r2SCAN+rVV10 run on CaLaAuTe3 (space group C2/m) finished: centroid of the occupied Te 5s PDOS (E_VBM = 0) = -11.07 eV, number of electrons in occupied 5p states per Te atom = 4.8, centroid of the occupied Te 5p PDOS (E_VBM = 0) = -2.53 eV
r2SCAN+rVV10 run on CsAuTe (space group Pmma) finished: E(VB) − E(VB−1) = 0.32 eV
r²SCAN run on Hf₄Co₃Rh (space group #166) finished: (ρλ)_max (worst transport axis) = 18.5 ×10⁻¹⁶ Ω m², transport spin polarisation = 38 %
r²SCAN run on BaAu₂Zn₅ (space group #71) finished: unscreened plasma energy of the conduction electrons = 5.42 eV, minimum unscreened ħω_p over polarizations = 4.79 eV, position of the lowest plasmon resonance = 10.79 eV, quasi-static Q_LSPR (−ε1/ε2) at 633 nm = 0.73, total solar absorptance of an opaque surface = 27 %, luminous transmittance of a 10 nm thick film = 22 %